Simulation summary

- Ca₂AgZn (No. 123): PET-OMat-S (machine-learned potential) lowest optical phonon frequency at Γ (imaginary shown as negative) 37.67 cm-1
- Sc2TiInO (P4/mmm): DFT-PBEsol lowest optical phonon frequency at Γ (imaginary shown as negative) 139.1 cm-1
- ErAlO3 (R-3c): DFT (r2SCAN) lowest optical phonon frequency at Γ (imaginary shown as negative) -42.98 cm-1
- RuGe₂ (No. 12), -1% uniaxial strain along [100]: DFT (r2SCAN) lowest optical phonon frequency at Γ (imaginary shown as negative) 123.5 cm-1
- Sr₂BiCl₂ (No. 139): hybrid DFT (HSE06) lowest optical phonon frequency at Γ (imaginary shown as negative) 38.88 cm-1
- NaCl-type InSe, +1.5% biaxial strain in the (001) plane: PBEsol+SOC lowest optical phonon frequency at Γ (imaginary shown as negative) 78.81 cm-1
- LaNi2SbAs (Cmcm): PET-OMat-S (machine-learned potential) lowest optical phonon frequency at Γ (imaginary shown as negative) -48.83 cm-1
- Fe5Al4Si (P4/mmm), +3% biaxial strain in the (110) plane: PET-OMat-S (machine-learned potential) lowest optical phonon frequency at Γ (imaginary shown as negative) 85.52 cm-1